Simulation summary

Calculations on C13H9ClF5N (Pc) with DFT (r2SCAN) yield a r²SCAN energy gap without spin-orbit interaction of 4.38 eV.
With DFT (r2SCAN), we obtain for C6H6S5 (P21/c) a r²SCAN energy gap without spin-orbit interaction of 2.24 eV.
With DFT (r2SCAN), we obtain for monoclinic Na$_{2}$ZnCl$_{2}$F$_{2}$ (No. 12) a r²SCAN energy gap without spin-orbit interaction of 5.10 eV.
With DFT (r2SCAN), we obtain for monoclinic rubidium dihydrogen orthophosphate (No. 11) a r²SCAN energy gap without spin-orbit interaction of 5.94 eV.
With DFT (r2SCAN), we obtain for tetragonal C$_{9}$H$_{20}$Br$_{5}$N (No. 82) a r²SCAN energy gap without spin-orbit interaction of 2.84 eV.
With DFT (r2SCAN), we obtain for monoclinic calcium selenite (No. 4) a r²SCAN energy gap without spin-orbit interaction of 4.53 eV.
With DFT (r2SCAN), we obtain for tetragonal CsKCaI$_{4}$ (No. 107) a r²SCAN energy gap without spin-orbit interaction of 4.03 eV.
With DFT (r2SCAN), we obtain for monoclinic BS$_{2}$F$_{3}$ (No. 15) a r²SCAN energy gap without spin-orbit interaction of 2.56 eV.
With DFT (r2SCAN), we obtain for La2YRhO6 (P21/c) a r²SCAN energy gap without spin-orbit interaction of 2.10 eV.
With DFT (r2SCAN), we obtain for monoclinic BaSc$_{4}$Si$_{5}$O$_{17}$ (No. 11) a r²SCAN energy gap without spin-orbit interaction of 5.01 eV.
With DFT (r2SCAN), we obtain for triclinic K$_{3}$AlAs$_{2}$ (No. 2) a r²SCAN energy gap without spin-orbit interaction of 0.89 eV.
Calculations on monoclinic RbHS$_{3}$ (No. 4) with DFT (r2SCAN) yield a r²SCAN energy gap without spin-orbit interaction of 2.16 eV.